DFT results

compound & symmetry & system & theory & result \\
\hline
TaNbC2 & P-6m2 & at 5 GPa & MS0 & electronic DOS in a window of about ±0.2 eV centered on the Fermi energy 0.369 states/eV per atom; ⟨v$_{F}$⟩ 4.686 10⁵ m/s \\
SbY$_{2}$ & P4/nmm, tetragonal & - & HSE06 & electronic DOS in a window of about ±0.2 eV centered on the Fermi energy 0.634 states/eV per atom; Voigt–Reuss–Hill shear modulus 40.34 GPa; Hill Young's modulus E$_{H}$ 100.2 GPa; elastic constant C$_{11}$ 104.9 GPa; elastic constant C$_{12}$ 44.09 GPa; elastic constant C$_{13}$ 33.43 GPa \\